Computed values

- Ti₄InSiC₂ (P6̄m2): SevenNet-0 (machine-learned potential) atomic volume 14 Å³ per atom
- double perovskite Ba₂LuBiO₆, neutral missing barium atom (VBa), 30-atom cell: GAM total magnetic moment per cell 1.998 μB, maximum local spin moment 0.133 μB
- Co₂P₂O₇ (010) surface (P2₁/c), 4.8 Å film: HSE06 (remark: not the ground state) net magnetic moment μ 0.5 Bohr magnetons per atom
- MnReAu₂Ga₄ (C2/m): HSE06 net magnetic moment μ 0.5 Bohr magnetons per atom
- NaP2SbS6 (P21), Se substituting for S (site 5 of 6), 1 in 24: r²SCAN cell parameter a 6.587 angstrom, unit cell dimension b 7.700 angstrom, lattice constant c 9.447 angstrom, average distance from the impurity site to its closest neighbour 2.220 angstrom, ΔV_atom/V_atom 0.837 %
- Nb₄NiInC₂ (112̄0) surface (P6̄m2), 4.7 Å film: HISS (remark: doubtful: it includes the strain energy of another functional's geometry) surface energy σ 2.5 J/m^2
- Ag2AlBSe4 (I-4), (100) surface, 5.8 Å film: r²SCAN ionization potential (IP) 6.1 eV
- Ti2Rh3Cu, (10-10) film, about 7 Å thick ({211} on the underlying cubic axes), with Ag for the outermost Cu: r²SCAN density of states N(E) averaged over approximately E_F ± 0.2 eV 0.758 states/eV per atom